[PBE+rVV10L] Al6InCd2Sr3Sb3 in P31m (remark: doubtful: it includes the strain energy of another functional's geometry): formation energy = -0.14 eV/atom
[SevenNet-0 (machine-learned potential)] ordered HfSnS1.5Te0.5Se2 in Pm (remark: doubtful: it includes the strain energy of another functional's geometry): formation energy = -0.86 eV/atom
[DFT-PBE] VTa2C3 in I4/mmm: formation energy = -0.57 eV/atom
[DFT-PBE] CuPdSi4 in R-3m: formation energy = -0.01 eV/atom
[AM05] Zr4C3N in Pm-3m: formation energy = -1.26 eV/atom
[DFT (r2SCAN)] ordered Ta0.5Nb0.5MoSe4, isolated sheet: formation energy = -0.82 eV/atom
[TPSS] Al8Mn4Zr in I4/mmm (remark: doubtful: it includes the strain energy of another functional's geometry): formation energy = -0.35 eV/atom
[DFT (r2SCAN)] Hf3Nb5C5N3 in Amm2: formation energy = -1.16 eV/atom
[PBE+D3(BJ)] Re2Mo2WS10 in Cm, isolated sheet, 1 layer: formation energy = -0.69 eV/atom
[revTPSS] InTe in I4/mcm (remark: doubtful: it includes the strain energy of another functional's geometry): formation energy = -0.28 eV/atom [experiment: formation enthalpy -17.2 kcal/mol (298 K)]
[DFT (r2SCAN)] Al2In3ScN6 in Cm: formation energy = -0.86 eV/atom
[DFT (LDA)] In3GaTeSe3 in P3m1 (remark: doubtful: it includes the strain energy of another functional's geometry): formation energy = -0.43 eV/atom
[DFT-PBE] Ta5NbHgSn in Pmm2: formation energy = 0.11 eV/atom
[DFT (r2SCAN)] MoPBr in R3m (remark: doubtful: it includes the strain energy of another functional's geometry): formation energy = -0.29 eV/atom
[DFT-PBE] ordered Ba0.5Sr0.5Pb3 in Fm-3m: formation energy = -0.37 eV/atom
[PET-OMat-S (machine-learned potential)] Pt2Se3Te in P3m1, sheet, 1 layer (remark: doubtful: it includes the strain energy of another functional's geometry): formation energy = -0.37 eV/atom